Calculated properties

Q: What does DD-r2SCANH with spin-orbit coupling give for LuMg2TaO6 (R3)?
A: The DD-r²SCANH direct–fundamental gap difference E_g,dir − E_g is 0.06 eV.

Q: What does r2SCAN+U give for Ni3Cd2O5 (R-3m, no. 166)?
A: The ρ_calc is 7.53 g/cm^3 and the E_hull (compound itself excluded from the hull) is 62 meV atom⁻¹.